compound; space group; case; theory; remark; result
4H-SiC; P63mc; B on Si's site next to a vacancy of Si, in the lowest form on its migration path; r2SCAN; "a rival form or path lies close; the pair may not be bound; the supercell may bias an open shell's anisotropy; not checked against measurements"; "lowest principal value of the defect elastic dipole, q = -2, Fermi energy at the valence-band maximum (expansion positive) -9.6 eV; middle of the three eigenvalues of the elastic dipole P, charge state q = -2, Fermi level pinned at the VBM, P > 0 for expansion -4.8 eV; largest eigenvalue of the defect force-dipole tensor at charge -2, with the Fermi level at the valence band edge (positive when the defect expands the lattice) -0.2 eV"
monoclinic HfO2; P21/c; Tc on Hf's site, in its lowest form at each charge; r2SCAN; "the supercell may bias an open shell's anisotropy; not checked against measurements"; "algebraically smallest eigenvalue of P_ij, the elastic dipole tensor, in the 0 charge state (positive if the crystal expands) -7.9 eV; intermediate eigenvalue of the elastic dipole tensor in charge state 0 (positive for lattice expansion) -0.8 eV; largest principal value of the elastic dipole tensor in charge state 0 (positive for lattice expansion) 3.0 eV"
alpha-Al2O3; -; Si_{Al}–V_{Al} pair, most stable configuration of each charge state; HSE06; "the supercell may bias an open shell's anisotropy; not checked against measurements"; "lowest principal value of the defect elastic dipole, q = -1, Fermi energy at the valence-band maximum (expansion positive) -2.8 eV; middle of the three eigenvalues of the elastic dipole P, charge state q = -1, Fermi level pinned at the VBM, P > 0 for expansion 0.0 eV; largest eigenvalue of the defect force-dipole tensor at charge -1, with the Fermi level at the valence band edge (positive when the defect expands the lattice) 2.4 eV"
diamond cubic Si; -; Ga_{Si}–V_{Si} pair, in the most stable geometry along its diffusion pathway; PBEsol; the same calculation in r2SCAN missed its lab check; "algebraically smallest eigenvalue of P_ij, the elastic dipole tensor, in the 0 charge state (positive if the crystal expands) -13.7 eV; intermediate eigenvalue of the elastic dipole tensor in charge state 0 (positive for lattice expansion) -8.8 eV; largest principal value of the elastic dipole tensor in charge state 0 (positive for lattice expansion) -2.4 eV"
w-AlN; -; point defect Mo_{i}, in the most stable geometry along its diffusion pathway; r2SCAN; "the supercell may bias an open shell's anisotropy; not checked against measurements"; "lowest principal value of the defect elastic dipole, q = +2, Fermi energy at the valence-band maximum (expansion positive) 11.9 eV; middle of the three eigenvalues of the elastic dipole P, charge state q = +2, Fermi level pinned at the VBM, P > 0 for expansion 21.2 eV; largest eigenvalue of the defect force-dipole tensor at charge +2, with the Fermi level at the valence band edge (positive when the defect expands the lattice) 28.3 eV"
β-Si3N4; P6_3/m; point defect As_{N}, most stable configuration of each charge state; r2SCAN; not checked against measurements; "algebraically smallest eigenvalue of P_ij, the elastic dipole tensor, in the 0 charge state (positive if the crystal expands) 6.3 eV; intermediate eigenvalue of the elastic dipole tensor in charge state 0 (positive for lattice expansion) 22.8 eV; largest principal value of the elastic dipole tensor in charge state 0 (positive for lattice expansion) 32.0 eV"